DFT results

| Crystal | Space group | Case | Functional | Remark | Result |
|---|---|---|---|---|---|
| AuO | I41/a, no. 88 | oxygen-site nitrogen, sublattice concentration 1/16 | r²SCAN | - | net spin moment of the cell 1 μB; largest spin moment on one atom 0.621 μB |
| Mg6RhAg(100) | I4/mmm, no. 139 | 4.6 Å thick | rev-vdW-DF2 | - | density of states within about 0.2 eV of the Fermi level 0.678 states/eV per atom |
| Ti8AlS9 | R3m, no. 160 | far configuration | MS0 | - | density of states within about 0.4 eV of the Fermi level 0.318 states/eV per atom |
| MgAu2ZnAl | P3m1 | neutral Zn-on-Mg antisite, 30-atom cell | r²SCAN | - | density of states within about 0.4 eV of the Fermi level 0.234 states/eV per atom |
| BiF2Cl | - | (001)-oriented film, ~14 Å thick, indexed on the ordered crystal's axes, outermost F replaced by H | MS-B86bl | - | ionization potential 5.8 eV |
| Rb2ZnPo2 | Ibam | neutral Rb vacancy, 30-atom cell | r²SCAN | - | mean outward shift of the defect site's first shell of neighbours -0.007 Å; largest shift of a host atom 0.169 Å |
| Rh2CuAl8 | C2/m, no. 12 | aluminum-site germanium (13-fold site), sublattice concentration 1/24 | HISS | - | density of states within about 0.4 eV of the Fermi level 0.206 states/eV per atom |
| ZrBrClI2 | C2, no. 5 | - | HSE06+D3 | - | mean distance from Br to its nearest neighbour 2.474 Å; mean distance from Cl to its nearest neighbour 2.323 Å |
| Ir3Cu2 | R-3m | (10-11) surface, 4.6 Å film | r²SCAN | doubtful: the cells may differ in a second way, such as a distortion that only some of them made, so their differences needn't come from the stated change | mean distance to the nearest neighbour 2.484 Å; shortest distance between two atoms 2.434 Å |
| BaCaF2 | R-3m | (10-10) surface, 11.3 Å film | HSE06 | - | calculated band gap 0.0 eV |
| Hf2NbAl | Cmcm, no. 63 | - | PET-OMAD-S (machine-learned potential) | - | lowest optical phonon at the zone centre (negative if imaginary) 78.00 cm⁻¹ |
| La4NiPdN4 | Cmmm, no. 65 | - | N12 | - | density of states within about 0.4 eV of the Fermi level 0.317 states/eV per atom; energy of mixing from La2NiN2 and La2PdN2 in the I4/mmm structure 10.61 meV/atom |
| MgLaPd2Ge2 | P-3m1 | (10-10) surface, 15.0 Å film | v2-sregTM | - | work function 4.4 eV |
| Pb2CdSnTe4 | P4mm, no. 99 | tellurium-site phosphorus (next to 1 Cd, 1 Pb and 4 Sn), sublattice concentration 1/16 | PBEsol | - | density of states within about 0.4 eV of the Fermi level 0.285 states/eV per atom |
| CsCo2S2(100) | I4/mmm, no. 139 | 5.6 Å thick | TM | - | magnetic moment 0.0 μB/atom |
| Sr5Mg | P-62m | (10-10) surface, 12.1 Å film | PBEsol | - | surface energy 0.4 J/m2 |
| InGa3N2As2 | R3m | Si substituting for N (next to 3 Ga and 1 In), 1 in 8 | PBEsol | doubtful | substitution energy -0.1 eV |
| Ni2Au2In | C2/c, no. 15 | gold-site silver (next to 2 Au, 2 In and 6 Ni), sublattice concentration 1/12 | mBEEF | - | density of states within about 0.4 eV of the Fermi level 0.638 states/eV per atom |
| YMoO3 | Pnma | (001) surface, 10.4 Å film | HSE06 | not the ground state | ionization potential 3.4 eV |
| Na3TeH | Pm-3m, no. 221 | neutral hydrogen monovacancy, 40 atoms/cell | HSE06 | - | calculated widest gap near the Fermi level 1.427 eV; calculated gap between filled and empty levels 1.008 eV; net spin moment of the cell 1 μB; largest spin moment on one atom 0.017 μB |
| Y3CuSiS7 | P63, no. 173 | sulfur-site arsenic (site 2 of 3), sublattice concentration 1/14 | LDA | doubtful: it includes the strain energy of another functional's geometry | substitution energy 3.0 eV |
| Mg3Sc3Rh2 | P-62m, no. 189 | scandium-site hafnium, sublattice concentration 1/9 | PBEsol | - | density of states within about 0.4 eV of the Fermi level 0.727 states/eV per atom |
| NbPd12Sn3 | P4/mmm, no. 123 | - | r²SCAN | - | density of states within about 0.4 eV of the Fermi level 0.350 states/eV per atom |
| MnNi5Sb | P4/mmm, no. 123 | neutral antimony monovacancy, 28 atoms/cell | BEEF-vdW | - | density of states within about 0.4 eV of the Fermi level 1.171 states/eV per atom; spin polarisation near the Fermi level 4.08 %; net spin moment of the cell 19 μB; largest spin moment on one atom 3.288 μB |
| SnGe6Si | Cm | neutral Ge vacancy (site 4 of 12), 32-atom cell | r2SCAN+SOC | - | density of states within about 0.4 eV of the Fermi level 0.135 states/eV per atom |
| ordered K1.5Rb0.5CuAuCl2Br4 | P-4m2, no. 115 | - | HSE06 | - | density 4.025 g/cm³; mean distance to the nearest neighbour 2.636 Å; lattice constant a 7.588 Å; lattice constant c 10.78 Å; mean distance from Rb to its 12 nearest neighbours 3.836 Å; mean distance from K to its 12 nearest neighbours 3.812 Å |
| ScAl2(11-20) | P6/mmm, no. 191 | 6.7 Å thick | LDA | doubtful: it includes the strain energy of another functional's geometry | surface energy 1.6 J/m2 |
| Y2Co2Zn | Immm, no. 71 | - | r²SCAN | - | formation energy -0.2 eV/atom |
| Zn2Sn2As3Sb | C2 | Hg substituting for Zn, 1 in 8 | HISS | - | calculated widest gap near the Fermi level 0.735 eV; calculated gap between filled and empty levels 0.735 eV |
| Ta6VRu | I4/mmm | Cu substituting for Ru, 1 in 4 | r²SCAN | - | density of states within about 0.4 eV of the Fermi level 0.965 states/eV per atom |
| CsCl-type ScZn | - | - | LDA | - | density of states within about 0.2 eV of the Fermi level 1.004 states/eV per atom; mean Fermi velocity 3.300 10⁵ m/s |
| Nb3CrAl2C2 | P3m1 | (11-20) surface, 7.6 Å film | LDA | - | magnetic moment 0.1 μB/atom |